Computed values

Within GGA-PBEsol, tetragonal Nb3Cu5 in P4/mmm is found to have an average DOS within approximately ±0.2 eV of the Fermi level of 0.746 states/eV per atom.

tetragonal AgAuZnSiS4 in I-4 (+2% biaxial strain in the (001) plane, other dimensions held) was studied in HSE, where its calculated direct band gap equals 1.850 eV, its energy relative to the unstrained structure equals 6.810 meV atom⁻¹ and its average in-plane normal stress (+ tensile, − compressive) equals 2.649 GPa.